Computed values

orthorhombic ordered Ta₀.₂₅Nb₀.₇₅N(100) surface (No. 44), 7.4 Å slab by PBE → near-Fermi-level density of states (DOS, window half-width ≈ 0.2 eV) 0.504 states/eV per atom
trigonal PdCo₂Si₆(101̄1) surface (No. 164), 9.3 Å slab by LDA → near-Fermi-level density of states (DOS, window half-width ≈ 0.2 eV) 0.409 states/eV per atom
cubic nickel disilicide(110) surface (No. 225), 11.5 Å slab by revPBE → near-Fermi-level density of states (DOS, window half-width ≈ 0.2 eV) 0.252 states/eV per atom
NiP2, (001) film, about 14 Å thick, with S for the outermost P by r²SCAN → near-Fermi-level density of states (DOS, window half-width ≈ 0.2 eV) 0.348 states/eV per atom